{"formula": "Cs2SeF4Cl2", "sg": "I4/m", "case": "(101)-oriented surface, 17.4 Å film", "xc": "DFT (PBEsol)", "average distance from each atom to its closest neighbor [Å]": 2.271, "distance between the top and bottom atomic planes of the slab [Å]": 14.72, "shortest interatomic distance [Å]": 1.895}
{"formula": "Nb3WMo2", "sg": "Cmmm", "case": "(100)-oriented surface, 9.0 Å film", "xc": "r2SCAN meta-GGA", "average distance from each atom to its closest neighbor [Å]": 2.699, "distance between the top and bottom atomic planes of the slab [Å]": 6.868, "shortest interatomic distance [Å]": 2.677}
{"formula": "La2NiAu2", "sg": "C2/m", "case": "(010)-oriented surface, 8.0 Å film", "xc": "r2SCAN meta-GGA", "average distance from each atom to its closest neighbor [Å]": 2.644, "distance between the top and bottom atomic planes of the slab [Å]": 6.451, "shortest interatomic distance [Å]": 2.556}
{"formula": "Sr2GeO4 (strontium orthogermanate)", "sg": "P21/m", "case": "(110)-oriented surface, 7.9 Å film", "xc": "r2SCAN meta-GGA", "average distance from each atom to its closest neighbor [Å]": 1.966, "distance between the top and bottom atomic planes of the slab [Å]": 7.624, "shortest interatomic distance [Å]": 1.746}